Computed values

CdZnSeTe (#24) by HSE (remark: without LO-TO splitting) -> highest phonon wavenumber at q = 0 (without LO–TO splitting) 191 cm⁻¹
Na2LaBiTeS3 (#6) by r²SCAN (remark: without LO-TO splitting) -> highest phonon wavenumber at q = 0 (without LO–TO splitting) 248 cm⁻¹
Al2Se5 (#87), -1% biaxial strain in the (001) plane by PBEsol+D3(BJ)-ATM (remark: without LO-TO splitting) -> highest phonon wavenumber at q = 0 (without LO–TO splitting) 405 cm⁻¹
TeO3 (P6322) by r²SCAN (remark: without LO-TO splitting) -> highest phonon wavenumber at q = 0 (without LO–TO splitting) 814 cm⁻¹
SrMg2As2 (#139) by PET-MAD-S 1.6 (machine-learned potential) (remark: without LO-TO splitting) -> highest phonon wavenumber at q = 0 (without LO–TO splitting) 325 cm⁻¹
gadolinium oxyfluoride (GdOF) (#129) by SevenNet-l3i5+D3(BJ) (machine-learned potential) (remark: without LO-TO splitting) -> highest phonon wavenumber at q = 0 (without LO–TO splitting) 513 cm⁻¹
LaNiPdAs2 (#119), +1.5% biaxial strain in the (110) plane, other dimensions held by MACE-MPA-0 (machine-learned potential) (remark: without LO-TO splitting) -> highest phonon wavenumber at q = 0 (without LO–TO splitting) 200 cm⁻¹
Ti3AgGa2 (#123) by r²SCAN (remark: without LO-TO splitting) -> highest phonon wavenumber at q = 0 (without LO–TO splitting) 268 cm⁻¹
Ta4NiCo (#97) by GGA-PBEsol (remark: without LO-TO splitting) -> highest phonon wavenumber at q = 0 (without LO–TO splitting) 339 cm⁻¹
TaNbP2 (#25) by HSE (remark: without LO-TO splitting) -> highest phonon wavenumber at q = 0 (without LO–TO splitting) 410 cm⁻¹
Hf2GaZn3 (#166) by PET-OMAD-S (machine-learned potential) (remark: without LO-TO splitting) -> highest phonon wavenumber at q = 0 (without LO–TO splitting) 292 cm⁻¹
BaCdGaGe2 (I-4m2) by GGA-PBEsol (remark: without LO-TO splitting) -> highest phonon wavenumber at q = 0 (without LO–TO splitting) 194 cm⁻¹
Sb3Se2 (#166), -1.2% biaxial strain in the (0001) plane by GAM (remark: without LO-TO splitting) -> highest phonon wavenumber at q = 0 (without LO–TO splitting) 187 cm⁻¹
HfZrNb2V4Ge4 (#107) by PET-OMat-S (machine-learned potential) (remark: without LO-TO splitting) -> highest phonon wavenumber at q = 0 (without LO–TO splitting) 303 cm⁻¹
Y2IrNiB2N2 (#115) by MACE-MPA-0 (machine-learned potential) (remark: without LO-TO splitting) -> highest phonon wavenumber at q = 0 (without LO–TO splitting) 911 cm⁻¹
Mo2W7 (#164) by MACE-MPA-0 (machine-learned potential) (remark: without LO-TO splitting) -> highest phonon wavenumber at q = 0 (without LO–TO splitting) 225 cm⁻¹
Ti2W (I4/mmm), -1.5% biaxial strain in the (001) plane by r²SCAN (remark: without LO-TO splitting) -> highest phonon wavenumber at q = 0 (without LO–TO splitting) 273 cm⁻¹
SrBeSbH (#156), -1.5% uniaxial strain along [0001] by SOGGA11 (remark: without LO-TO splitting) -> highest phonon wavenumber at q = 0 (without LO–TO splitting) 1449 cm⁻¹
InYO2 (#194) by HSE (remark: without LO-TO splitting) -> highest phonon wavenumber at q = 0 (without LO–TO splitting) 569 cm⁻¹
SrPtGe3 (#107), at 5 GPa by MACE-MPA-0 (machine-learned potential) (remark: without LO-TO splitting) -> highest phonon wavenumber at q = 0 (without LO–TO splitting) 217 cm⁻¹
PbCd2SeTe2 (#8), +1.5% uniaxial strain along [010], other dimensions held by r²SCAN (remark: without LO-TO splitting) -> highest phonon wavenumber at q = 0 (without LO–TO splitting) 176 cm⁻¹
CuNiO2 (#12), -0.5% biaxial strain in the (001) plane by GGA-PBEsol (remark: without LO-TO splitting) -> highest phonon wavenumber at q = 0 (without LO–TO splitting) 443 cm⁻¹
SrCuGe (#194) by PET-MAD-S 1.6 (machine-learned potential) (remark: without LO-TO splitting) -> highest phonon wavenumber at q = 0 (without LO–TO splitting) 208 cm⁻¹
Ti2RhAl3 (#156) by HSE (remark: without LO-TO splitting) -> highest phonon wavenumber at q = 0 (without LO–TO splitting) 341 cm⁻¹